First-principles data

* VAgK2S4(010) slab (Fddd, orthorhombic), 6.4 Å film: HSE surface formation energy 0.17 J m-2